Compound & Symmetry & System & Method & Remark & Result \\
\hline
Cs$_2$NaVO$_4$ & No. 11 & - & r2SCAN & - & energy of formation -2.4 eV/atom \\
Sr$_7$Ru$_4$O$_{19}$ & No. 12 & - & r2SCAN & - & rms displacement at 298 K (Sr, a) 0.090 Å; rms displacement at 298 K (Sr, b) 0.096 Å; rms displacement at 298 K (Sr, c) 0.084 Å; rms displacement at 298 K (Ru, a) 0.062 Å; rms displacement at 298 K (Ru, b) 0.066 Å; rms displacement at 298 K (Ru, c) 0.064 Å \\
LaNiB$_3$O$_7$ & No. 67 & - & HSE06 & - & electronic permittivity 3.53; refractive index 1.88; birefringence 0.021; reflectance below the gap 0.093; electronic polarisability 12.0 Å³ per formula unit \\
barium gallate & No. 36 & - & r2SCAN & - & spontaneous polarisation 82.3 μC/cm²; switching barrier upper bound 144 meV/atom; polar well depth upper bound 144 meV/atom; ideal switching field upper bound 43.7 MV/cm; non-polar reference's energy above the crystal 144 meV/atom \\
SrMgBiF & No. 129 & holes & r²SCAN with spin–orbit coupling & The undoped crystal's own electrons and holes change the coefficient by 10 μV/K or more up to 10¹⁸ per cm³ at 900 K, and the second set's often at heavier doping and lower temperature too. Those values hang on the gap, and on giving electrons and holes the same relaxation time. r2SCAN usually makes a gap too narrow. HSE06 gives these bands a gap of 0.78 eV & Seebeck coefficient at 300 K (doping 1e+18 per cm³) 453 μV/K; Seebeck coefficient at 300 K (doping 1e+19 per cm³) 256 μV/K; Seebeck coefficient at 300 K (doping 1e+20 per cm³) 76 μV/K; Seebeck coefficient at 300 K (doping 1e+21 per cm³) 52 μV/K \\
α-NaVO3 & C2/c & electrons & HSE06 with spin–orbit coupling & The electrons are so heavy that they may hop rather than move in bands, which the calculation assumes & highest power factor over relaxation time (300 K) 14 ×10¹⁰ W/(m K² s); highest power factor over relaxation time (600 K) 16 ×10¹⁰ W/(m K² s); highest power factor over relaxation time (900 K) 18 ×10¹⁰ W/(m K² s) \\
BaLaAgTe$_2$Se & No. 63 & - & HSE06 with spin–orbit coupling & - & undoped carriers of each sign (900 K) 7.6e+15 per cm³ \\
Sb2Se3 & R-3c & holes & r²SCAN with spin–orbit coupling & The undoped crystal's own electrons and holes change the coefficient by 10 μV/K or more up to 10¹⁸ per cm³ at 300 K, up to 10¹⁹ at 600 K and up to 10²⁰ at 900 K, and the second set's often at heavier doping and lower temperature too. Those values, of which some even have their sign reversed, hang on the gap, and on giving electrons and holes the same relaxation time. r2SCAN usually makes a gap too narrow. HSE06 gives these bands a gap of 0.30 eV & highest power factor over relaxation time (300 K) 3.9 ×10¹⁰ W/(m K² s); highest power factor over relaxation time (600 K) 7.5 ×10¹⁰ W/(m K² s); highest power factor over relaxation time (900 K) 9.7 ×10¹⁰ W/(m K² s) \\
vanadium(V) oxyfluoride & No. 14 & electrons & r²SCAN with spin–orbit coupling & The electrons are so heavy that they may hop rather than move in bands, which the calculation assumes & Seebeck coefficient at 900 K (doping 1e+18 per cm³) -849 μV/K; Seebeck coefficient at 900 K (doping 1e+19 per cm³) -651 μV/K; Seebeck coefficient at 900 K (doping 1e+20 per cm³) -452 μV/K; Seebeck coefficient at 900 K (doping 1e+21 per cm³) -251 μV/K \\
lithium iodate & No. 33 & - & r2SCAN & - & non-polar reference's energy above the crystal 425 meV/atom \\
gallium(III) sulfide & No. 8 & - & r²SCAN+rVV10 and r²SCAN & - & largest shear thickness coupling k2 4.2 %; largest clamped film e31f 0.23 C/m²; largest harvesting figure 0.86 GPa \\
Al(TeO$_3$)F & No. 14 & - & r2SCAN & - & static permittivity 10 \\
chalcopyrite copper aluminum ditelluride & - & - & r²SCAN with spin–orbit coupling & - & undoped Seebeck coefficient (900 K) -213 μV/K \\
CuU$_3$O$_{10}$ & No. 2 & - & r2SCAN & - & mean on site force constant (Cu) 168 N/m; mean on site force constant (U) 649 N/m; mean on site force constant (O) 179 N/m \\
Cu$_3$TaSe$_2$S$_2$ & No. 35 & - & r2SCAN & - & mean phonon frequency (Cu) 129 cm-1; mean phonon frequency (Ta) 163 cm-1; mean phonon frequency (Se) 163 cm-1; mean phonon frequency (S) 278 cm-1 \\
tungsten digermanide & No. 62 & - & r2SCAN & - & phonon-limited resistivity at 300 K 36 μΩ cm \\
KPrTe$_2$ & No. 166 & - & r²SCAN+rVV10 & without LO-TO splitting & top optical phonon 151 cm-1 \\
Zn$_2$PdO$_4$ & No. 74 & - & r2SCAN & - & rms displacement along one axis at 298 K (Zn) 0.081 Å; rms displacement along one axis at 298 K (Pd) 0.056 Å; rms displacement along one axis at 298 K (O) 0.075 Å \\
M'-type thulium tantalate & - & absolute temperature 300 K & r2SCAN & - & frequency below which heat is carried (50%) 67 cm-1; frequency below which heat is carried (90%) 310 cm-1 \\
K$_6$CdO$_4$ & No. 186 & - & r2SCAN & - & highest polar longitudinal frequency 451 cm-1 \\
RuSi$_2$ & No. 64 & holes & r²SCAN with spin–orbit coupling & The undoped crystal's own electrons and holes change the coefficient by 10 μV/K or more up to 10¹⁸ per cm³ at 900 K, and the second set's often at heavier doping and lower temperature too. Those values hang on the gap, and on giving electrons and holes the same relaxation time. HSE06 gives these bands a gap of 1.13 eV & Seebeck coefficient at 300 K (doping 1e+18 per cm³) 281 μV/K; Seebeck coefficient at 300 K (doping 1e+19 per cm³) 112 μV/K; Seebeck coefficient at 300 K (doping 1e+20 per cm³) 44 μV/K \\
BaAl$_4$S$_7$ & No. 31 & electrons & r²SCAN with spin–orbit coupling & - & highest power factor over relaxation time (with a coefficient of at least 100 microvolt per K, 300 K) 4.6 ×10¹⁰ W/(m K² s); highest power factor over relaxation time (with a coefficient of at least 100 microvolt per K, 600 K) 23 ×10¹⁰ W/(m K² s) \\
TiV$_3$O$_8$ & No. 9 & - & r²SCAN+U and HSE06 & - & static permittivity 18 \\
Gd$_3$Y$_5$O$_{12}$ & No. 1 & - & r²SCAN and HSE06 & signs depend on the cell's orientation & piezoelectric stress coefficient (e31) 0.01 C/m²; piezoelectric stress coefficient (e32) 0.01 C/m²; piezoelectric stress coefficient (e33) 0.02 C/m²; piezoelectric stress coefficient (e34) 0.01 C/m²; piezoelectric stress coefficient (e35) 0.01 C/m²; piezoelectric stress coefficient (e36) 0.00 C/m² \\